{"formula": "amorphous InGaZnO4 of low density (4.75 g/cm³)", "case": "O atom (of a hydroxyl; neighbours Ga at 1.92 Å (which has 4 O), In at 2.15 Å (5 O); H at 0.973 Å; 0.97 Å from the defect) at interstitial H (charge +1; as a hydroxyl; nearest metals Ga at 2.6 Å, In at 2.8 Å, Ga at 2.9 Å, Zn at 3.0 Å and Zn at 3.4 Å), 1 eV broadening, energy scale calibrated to ZnO's measured peak", "xc": "LAK with a full core hole on r2SCAN geometries", "remark": "not checked against measurements; a learned potential made the glass", "σ_peak (O K-edge absorption, 1st of 2 peaks) [Mb]": 1.60, "cross section at the 2nd of 2 maxima in the O K-edge NEXAFS [Mb]": 0.46}
{"formula": "amorphous In-Ga-Zn-O (In:Ga:Zn = 10:1:1)", "case": "O atom (neighbours In at 2.16 Å (which has 5 O), In at 2.18 Å (5 O), In at 2.29 Å (6 O), In at 2.32 Å (7 O)), quenched structure 2, no defects, broadening of 1 eV, energy axis shifted so the ZnO peak matches experiment", "xc": "r2SCAN with a full core hole", "remark": "not checked against measurements; a learned potential made the glass", "σ_peak (O K-edge absorption, 1st of 2 peaks) [Mb]": 1.40, "cross section at the 2nd of 2 maxima in the O K-edge NEXAFS [Mb]": 0.77}
{"formula": "glassy In₂O₃", "case": "O atom (neighbours In at 2.07 Å (which has 4 O), In at 2.13 Å (4 O), In at 2.26 Å (5 O), In at 2.29 Å (5 O); 3.95 Å from the defect) at an O vacancy (charge +2; the missing O was bonded to 4 In; nearest metals In at 2.2 Å, In at 2.3 Å, In at 2.3 Å, In at 2.7 Å and In at 3.6 Å), spectrum broadened by 1 eV, photon energies calibrated using the experimental ZnO peak", "xc": "r2SCAN with half a core hole", "remark": "not checked against measurements; a learned potential made the glass; includes a lasting rearrangement of the glass", "σ_peak (O K-edge absorption, 1st of 2 peaks) [Mb]": 1.29, "cross section at the 2nd of 2 maxima in the O K-edge NEXAFS [Mb]": 0.98}
{"formula": "glassy Ga₂O₃", "case": "O atom (neighbours Ga at 1.83 Å (which has 4 O), Ga at 1.92 Å (5 O), Ga at 1.99 Å (3 O); 3.23 Å from the defect) at an O vacancy (charge 0; the missing O was bonded to 3 Ga; nearest metals Ga at 1.6 Å, Ga at 1.6 Å, Ga at 3.0 Å, Ga at 3.1 Å and Ga at 3.8 Å), spectrum broadened by 1 eV, photon energies calibrated using the experimental ZnO peak", "xc": "r2SCAN with a full core hole", "remark": "not checked against measurements; a learned potential made the glass", "σ_peak (O K-edge absorption, 1st of 3 peaks) [Mb]": 1.25, "cross section at the 2nd of 3 maxima in the O K-edge NEXAFS [Mb]": 1.18, "absolute height of the 3rd of 3 oxygen K-edge absorption peaks [Mb]": 0.41}
{"formula": "amorphous In-Ga-Zn-O (In:Ga:Zn = 2:1:2)", "case": "O atom (neighbours Ga at 1.87 Å (which has 4 O), Ga at 1.97 Å (4 O), Zn at 2.05 Å (6 O), Zn at 2.06 Å (4 O)), quenched structure 3, no defects, broadening of 1 eV, energy axis shifted so the ZnO peak matches experiment", "xc": "r2SCAN with a full core hole", "remark": "not checked against measurements; a learned potential made the glass", "σ_peak (O K-edge absorption, 1st of 3 peaks) [Mb]": 1.76, "cross section at the 2nd of 3 maxima in the O K-edge NEXAFS [Mb]": 1.01, "absolute height of the 3rd of 3 oxygen K-edge absorption peaks [Mb]": 0.41}
{"formula": "amorphous In-Ga-Zn-O (In:Ga:Zn = 3:1:1)", "case": "O atom (neighbours Ga at 1.91 Å (which has 5 O), Ga at 2.08 Å (5 O), In at 2.18 Å (6 O), In at 2.19 Å (6 O)), quenched structure 1, no defects, broadening of 1 eV, energy axis shifted so the ZnO peak matches experiment", "xc": "LAK with a full core hole on r2SCAN geometries", "remark": "not checked against measurements; a learned potential made the glass", "σ_peak (O K-edge absorption, 1st of 2 peaks) [Mb]": 1.21, "cross section at the 2nd of 2 maxima in the O K-edge NEXAFS [Mb]": 1.00}
{"formula": "amorphous In-Ga-Zn-O (In:Ga:Zn = 4:2:3)", "case": "O atom (neighbours Ga at 1.94 Å (which has 5 O), Zn at 1.96 Å (4 O), In at 2.21 Å (6 O), In at 2.25 Å (5 O); 2.45 Å from the defect) at an O vacancy (charge 0; the missing O was bonded to 3 In and 1 Zn; nearest metals In at 1.9 Å, In at 2.2 Å, Zn at 2.3 Å, In at 2.3 Å and Zn at 3.2 Å), spectrum broadened by 1 eV, photon energies calibrated using the experimental ZnO peak", "xc": "r2SCAN with half a core hole", "remark": "not checked against measurements; a learned potential made the glass; it may ionize in a larger cell", "σ_peak (O K-edge absorption, 1st of 5 peaks) [Mb]": 1.19, "cross section at the 2nd of 5 maxima in the O K-edge NEXAFS [Mb]": 0.74, "absolute height of the 3rd of 5 oxygen K-edge absorption peaks [Mb]": 0.72, "absolute height of the 4th of 5 oxygen K-edge XAS peaks [Mb]": 0.61, "absolute height of the 5th of 5 oxygen K-edge XAS peaks [Mb]": 0.57}
{"formula": "amorphous In-Ga oxide (In:Ga = 1:1)", "case": "O atom (neighbours Ga at 1.83 Å (which has 4 O), In at 2.15 Å (6 O), In at 2.17 Å (6 O)), defect-free, quenched sample 3, 1 eV broadening, energy scale calibrated to ZnO's measured peak", "xc": "LAK with a full core hole on r2SCAN geometries", "remark": "not checked against measurements; a learned potential made the glass", "O K-edge XAS cross section at the maximum of the sole peak [Mb]": 1.15}
{"formula": "amorphous In-Ga-Zn-O (In:Ga:Zn = 5:1:3)", "case": "O atom (neighbours In at 2.11 Å (which has 5 O), In at 2.15 Å (6 O), In at 2.31 Å (6 O)), quenched structure 1, no defects, broadening of 1 eV, energy axis shifted so the ZnO peak matches experiment", "xc": "r2SCAN with half a core hole", "remark": "not checked against measurements; a learned potential made the glass", "σ_peak (O K-edge absorption, 1st of 2 peaks) [Mb]": 1.09, "cross section at the 2nd of 2 maxima in the O K-edge NEXAFS [Mb]": 1.01}
{"formula": "amorphous In-Ga-Zn-O (In:Ga:Zn = 1:2:1)", "case": "O atom (neighbours In at 2.07 Å (which has 6 O), In at 2.09 Å (6 O), In at 2.12 Å (5 O)), quenched structure 1, no defects, broadening of 1 eV, energy axis shifted so the ZnO peak matches experiment", "xc": "r2SCAN with a full core hole", "remark": "not checked against measurements; a learned potential made the glass", "σ_peak (O K-edge absorption, 1st of 3 peaks) [Mb]": 1.03, "cross section at the 2nd of 3 maxima in the O K-edge NEXAFS [Mb]": 0.84, "absolute height of the 3rd of 3 oxygen K-edge absorption peaks [Mb]": 0.45}
{"formula": "amorphous In-Ga-Zn oxide (In:Ga:Zn = 1:1:4)", "case": "O atom (of a hydroxyl; neighbours Zn at 2.00 Å (which has 4 O), Zn at 2.03 Å (4 O), Zn at 2.08 Å (6 O); H at 1.002 Å; 1.0 Å from the defect) at interstitial H (charge +1; as a hydroxyl; nearest metals Zn at 2.4 Å, Zn at 2.4 Å, Zn at 2.5 Å, Zn at 2.7 Å and Zn at 2.8 Å), 1 eV broadening, energy scale calibrated to ZnO's measured peak", "xc": "r2SCAN with half a core hole", "remark": "not checked against measurements; a learned potential made the glass", "σ_peak (O K-edge absorption, 1st of 2 peaks) [Mb]": 1.41, "cross section at the 2nd of 2 maxima in the O K-edge NEXAFS [Mb]": 0.48}
{"formula": "amorphous In-Ga-Zn-O (In:Ga:Zn = 2:1:1)", "case": "O atom (of a hydroxyl; neighbours In at 2.22 Å (which has 5 O), In at 2.30 Å (6 O), In at 2.45 Å (6 O); H at 0.986 Å; 0.99 Å from the defect) at interstitial H (charge +1; as a hydroxyl; nearest metals In at 2.6 Å, Ga at 2.6 Å, In at 2.6 Å, Ga at 2.6 Å and In at 2.9 Å), spectrum broadened by 1 eV, photon energies calibrated using the experimental ZnO peak", "xc": "LAK with a full core hole on r2SCAN geometries", "remark": "not checked against measurements; a learned potential made the glass; includes a lasting rearrangement of the glass", "σ_peak (O K-edge absorption, 1st of 2 peaks) [Mb]": 0.95, "cross section at the 2nd of 2 maxima in the O K-edge NEXAFS [Mb]": 1.17}